Calculated properties

atomic O adsorbed on a free sheet of graphene, adsorbate surface density 0.77 × 10¹⁸ m⁻² by r²SCAN+rVV10 → minimum O-C distance between adsorbate O and surface C 1.45 Å